DFT results

orthorhombic ordered Al0.25In0.5Ga0.25Te (I222) was studied in LDA (remark: doubtful: it includes the strain energy of another functional's geometry), where its formation energy referenced to the I-42m phases of In3GaTe4 and Al3GaTe4 equals 51.85 meV atom⁻¹.